Simulation summary

We ran r2SCAN molecular dynamics on the recoil ejection of Hf from the surface of rearranged form of bare monoclinic HfO2(001), then modified (O replaced by S: 11.4 per nm²) (kick along the outward normal to the Hf atom, which has 2 Hf-O and 5 Hf-S bonds to the surface and lies 1.36 Å below the highest atom, 1.06 nm² cell at 0 K, one trajectory after a recoil of 21.3 eV, the departing fragment being the kicked atoms with any ligands that hung on them, less any that have broken away) and found that its magnetic moment within the departing fragment's atomic spheres at 10.59 fs is 0.00 Bohr magnetons, its magnetic moment within the departing fragment's atomic spheres at 22.62 fs is 0.00 Bohr magnetons, its magnetic moment within the departing fragment's atomic spheres at 35.52 fs is 0.00 Bohr magnetons, its magnetic moment within the departing fragment's atomic spheres at 46.81 fs is 0.00 Bohr magnetons, its magnetic moment within the departing fragment's atomic spheres at 61.08 fs is 0.00 Bohr magnetons and its magnetic moment within the departing fragment's atomic spheres at 73.75 fs is 0.00 Bohr magnetons. When the recoil ejection of WO from the surface of W(110) with 0.5 ML O in threefold hollows, (2×1) (recoil of 10.74 eV along the outward normal given to the entire WO group with the ligands it shares with neighbours, 10 W–W and 2 O–W bonds to the surface, W 1.20 Å beneath the top atom, cell area 1.13 nm², 0 K, one trajectory, leaving fragment counted as the kicked atoms and ligands that stayed on, excluding any that detached) is calculated with r2SCAN molecular dynamics, the magnetic moment within the departing fragment's atomic spheres at 202.41 fs is 4.44 Bohr magnetons, the magnetic moment within the departing fragment's atomic spheres at 268.41 fs is 4.49 Bohr magnetons and the magnetic moment within the departing fragment's atomic spheres at 349.4 fs is 4.52 Bohr magnetons. When the recoil ejection of ZnCl from the surface of initially bare amorphous InGaZnO4, then modified (added HCl: 7.7 per nm²) (kick along the outward normal to the group ZnCl as a whole with ligands that it shared with its neighbours, which has 1 Zn-O, 2 Zn-Cl and 1 Cl-Zn bonds to the surface and whose Zn lies 0.91 Å below the highest atom, 1.16 nm² cell at 0 K, one trajectory after a recoil of 5.208 eV, the departing fragment being the kicked atoms with any ligands that hung on them, less any that have broken away) is calculated with r2SCAN molecular dynamics (remark: may be off, as the trajectory didn't conserve energy well; a learned potential made the glass), the magnetic moment within the departing fragment's atomic spheres at 17.8 fs is 0.00 Bohr magnetons, the magnetic moment within the departing fragment's atomic spheres at 35.8 fs is 0.00 Bohr magnetons, the magnetic moment within the departing fragment's atomic spheres at 59.8 fs is 0.00 Bohr magnetons, the magnetic moment within the departing fragment's atomic spheres at 89.8 fs is 0.00 Bohr magnetons, the magnetic moment within the departing fragment's atomic spheres at 130.3 fs is 0.00 Bohr magnetons and the magnetic moment within the departing fragment's atomic spheres at 173.8 fs is 0.00 Bohr magnetons. When the recoil ejection of SiI from the surface of (111)-oriented Si slab terminated with one H per top atom and then given 7.8 I-for-H substitutions per nm² (kick along the outward normal to the group SiI as a whole, which has 3 Si-Si bonds to the surface and whose Si lies 2.45 Å below the highest atom, 1.15 nm² cell at 0 K, one trajectory after a recoil of 29.07 eV, the departing fragment being the kicked atoms with any ligands that hung on them, less any that have broken away) is calculated with r2SCAN molecular dynamics, the magnetic moment within the departing fragment's atomic spheres at 8.79 fs is 0.00 Bohr magnetons, the magnetic moment within the departing fragment's atomic spheres at 17.8 fs is 0.00 Bohr magnetons, the magnetic moment within the departing fragment's atomic spheres at 26.89 fs is 0.26 Bohr magnetons, the magnetic moment within the departing fragment's atomic spheres at 36.05 fs is 0.19 Bohr magnetons, the magnetic moment within the departing fragment's atomic spheres at 45.33 fs is 0.07 Bohr magnetons and the magnetic moment within the departing fragment's atomic spheres at 54.75 fs is 0.06 Bohr magnetons. We ran r2SCAN molecular dynamics on the recoil ejection of Br from the surface of initially bare Al(110), then modified (added Br: 4.4 per nm²) (kick along the outward normal to the Br atom, which has 1 Br-Al bond to the surface and is outermost, 0.90 nm² cell at 0 K, one trajectory after a recoil of 3.873 eV, the departing fragment being the kicked atoms with any ligands that hung on them, less any that have broken away) and found that its magnetic moment within the departing fragment's atomic spheres at 17.29 fs is 0.00 Bohr magnetons, its magnetic moment within the departing fragment's atomic spheres at 38.02 fs is 0.00 Bohr magnetons, its magnetic moment within the departing fragment's atomic spheres at 61.34 fs is 0.00 Bohr magnetons, its magnetic moment within the departing fragment's atomic spheres at 95.81 fs is 0.00 Bohr magnetons, its magnetic moment within the departing fragment's atomic spheres at 149.57 fs is 0.00 Bohr magnetons and its magnetic moment within the departing fragment's atomic spheres at 180.74 fs is 0.00 Bohr magnetons. When the recoil ejection of MoN from the surface of N-modified Mo(110) (4.8 N nm⁻² added to the bare surface) (MoN kicked as a unit along the outward surface normal, shared ligands included, 10 Mo-Mo, 1 Mo-N and 2 N-Mo surface bonds, Mo 0.94 Å below the topmost atom, 0.84 nm² supercell, T = 0 K, one 10.92 eV recoil trajectory, fragment taken as the kicked atoms with whatever ligands clung to them, less any lost) is calculated with r2SCAN molecular dynamics, the magnetic moment within the departing fragment's atomic spheres at 13.41 fs is 0.00 Bohr magnetons, the magnetic moment within the departing fragment's atomic spheres at 26.62 fs is 1.48 Bohr magnetons, the magnetic moment within the departing fragment's atomic spheres at 43.37 fs is 2.85 Bohr magnetons, the magnetic moment within the departing fragment's atomic spheres at 59.32 fs is 3.84 Bohr magnetons, the magnetic moment within the departing fragment's atomic spheres at 78.97 fs is 3.75 Bohr magnetons and the magnetic moment within the departing fragment's atomic spheres at 104.23 fs is 3.91 Bohr magnetons.